Simulation summary

crystal & space group & method & La 5d partial density of states at the Fermi level per eV per La atom & La 4f partial density of states at the Fermi level per eV per La atom & Y 4d partial density of states at the Fermi level per eV per Y atom & Ni 3d partial density of states at the Fermi level per eV per Ni atom & In 5s partial density of states at the Fermi level per eV per In atom & In 5p partial density of states at the Fermi level per eV per In atom \\
\hline
In2Ni4Y2La & C2/m, no. 12 & r²SCAN & 0.79 & 0.075 & 0.64 & 0.58 & 0.031 & 0.60 \\